First-principles data

| Formula | Space group | System | Functional | Result |
|---|---|---|---|---|
| SrCa3Ga4Si4 | P-6m2, hexagonal | - | r²SCAN | volume 22.1 Å³/atom |
| Al4As2S3 | Cmc21, orthorhombic | - | HSE06 | calculated least direct gap 3.80 eV |
| KBa3Sn5SbO16 | P21/m | - | r²SCAN | shear modulus 33 GPa; Young's modulus 88 GPa |
| CaSnN2 | R-3m | temperature: 300, carriers: electrons, doping: 19 | r²SCAN | electrons' deformation potential 6.4 eV; electronic permittivity, as AMSET was given it 6.6 |
| RbTlEr4Ta2W4O24 | P2, monoclinic | - | PBE0 | static permittivity 20.1 |
| InMo3Re3Te8 | R3 | - | r2SCAN+rVV10 | bulk modulus 53 GPa |
| W2Mn3Os | P63/mmc, hexagonal | - | r²SCAN | volume 13.6 Å³/atom |
| 2H-AgGaO2 | - | carriers: holes | a model fitted to full electron-phonon transport (PBEsol, on bands fitted to HSE06's) | best power factor with holes, as a mean over directions, by a model fitted to full matrix elements 24 μW/(cm K²) |